First-principles data

* Zn<sub>2</sub>Rh<sub>4</sub>TiMg in P4/mmm, #123, Cd atom occupying a Zn lattice site (site 1 of 2), 1/8 substitution: HSE06 ΔE<sub>sub</sub> 1.18 eV
* ZnSr<sub>2</sub>TeO<sub>6</sub> in C2/m, #12, Sb atom occupying a Zn lattice site, 1/4 substitution: r²SCAN (remark: doubtful) ΔE<sub>sub</sub> 3.54 eV
* InSnBr3 in R3c, Mn substituting for In, 1 in 6: r²SCAN (remark: doubtful: it includes the strain energy of another functional's geometry) ΔE<sub>sub</sub> 0.86 eV
* LiBC<sub>4</sub>N<sub>4</sub> in P-43m, #215, Si atom occupying a B lattice site, 1/4 substitution: r²SCAN ΔE<sub>sub</sub> 3.31 eV
* rhombohedral Bi<sub>2</sub>Se<sub>3</sub>, Ta atom occupying a Bi lattice site, 1/14 substitution: r2SCAN+rVV10 (remark: doubtful) ΔE<sub>sub</sub> 0.22 eV
* CuAg<sub>2</sub>PTe<sub>4</sub> in I-4, #82, Au atom occupying an Ag lattice site (site 2 of 2), 1/8 substitution: GGA-PBEsol ΔE<sub>sub</sub> 0.12 eV
* Ti5In2 in C2/m, Cd substituting for In, 1 in 8: MACE-MPA-0 (machine-learned potential) ΔE<sub>sub</sub> 0.59 eV
* NbBiBa<sub>2</sub>O<sub>6</sub> in C2/c, #15, Ge atom occupying a Bi lattice site, 1/4 substitution: HSE06 (remark: doubtful: it includes the strain energy of another functional's geometry) ΔE<sub>sub</sub> -0.31 eV
* wolframite-type TaScO<sub>4</sub> in P2/c, #13, In atom occupying a Ta lattice site, 1/8 substitution: HSE06 ΔE<sub>sub</sub> 9.91 eV
* Al<sub>3</sub>CuY<sub>3</sub> in P-1, #2, Si atom occupying an Al lattice site (next to 2 Al), 1/12 substitution: PET-OMAD-S (machine-learned potential) ΔE<sub>sub</sub> -1.22 eV
* Ge2N2O in Cmc21, Se substituting for N, 1 in 16: vdW-DF3-opt1 (remark: doubtful: it includes the strain energy of another functional's geometry) ΔE<sub>sub</sub> 2.83 eV
* ZnSc<sub>4</sub>S<sub>2</sub> in P2<sub>1</sub>/m, #11, Cl atom occupying a S lattice site, 1/8 substitution: GGA-PBEsol ΔE<sub>sub</sub> 1.30 eV
* Zn<sub>2</sub>Cd<sub>2</sub>SeTe<sub>3</sub> in P3m1, #156, Bi atom occupying a Te lattice site (site 2 of 3), 1/12 substitution: r2SCAN+D3(BJ)-ATM ΔE<sub>sub</sub> 1.92 eV
* ScPdSn in P-62c, Ni substituting for Pd (10-fold site), 1 in 12: GGA-PBEsol ΔE<sub>sub</sub> 0.77 eV
* ZrHf<sub>4</sub>C<sub>4</sub>N in R3m, #160, Ti atom occupying a Zr lattice site, 1/4 substitution: HSE06 ΔE<sub>sub</sub> 0.54 eV
* InAgAu<sub>2</sub>Y<sub>3</sub>Mg<sub>2</sub> in Cm, #8, Pd atom occupying an Au lattice site, 1/6 substitution: r²SCAN ΔE<sub>sub</sub> 0.18 eV
* Ga5Al3N5P3 in P3m1, Ge substituting for Ga (site 4 of 5), 1 in 15: HSE06 ΔE<sub>sub</sub> 1.56 eV
* La2SeS in P4/mmm, Te substituting for S, 1 in 8: r²SCAN ΔE<sub>sub</sub> 1.33 eV
* Ca2NbPt3Ge4 in C222, Si substituting for Ge (site 3 of 3), 1 in 12: r²SCAN ΔE<sub>sub</sub> -0.24 eV
* SnNi<sub>4</sub>Sr<sub>2</sub>As<sub>3</sub> in P-4m2, #115, Pb atom occupying a Sn lattice site, 1/4 substitution: HSE06 ΔE<sub>sub</sub> 0.69 eV
* GdOCl in P4/nmm, #129, S atom occupying a Cl lattice site, 1/8 substitution: PET-OMat-S (machine-learned potential) ΔE<sub>sub</sub> 2.62 eV
* Pt<sub>2</sub>MoSi<sub>3</sub> in Pmc2<sub>1</sub>, #26, W atom occupying a Mo lattice site, 1/4 substitution: vdW-DF3-opt1 ΔE<sub>sub</sub> 0.52 eV
* Rb2Cu2TiS4 in P42/mcm, Zn substituting for Cu, 1 in 8: SOGGA11 (remark: doubtful: it includes the strain energy of another functional's geometry) ΔE<sub>sub</sub> 0.83 eV
* Zn<sub>2</sub>Pt<sub>9</sub>Nb in P4/mmm, #123, Li atom occupying a Zn lattice site, 1/4 substitution: r2SCAN+SOC (remark: doubtful: it includes the strain energy of another functional's geometry) ΔE<sub>sub</sub> -0.12 eV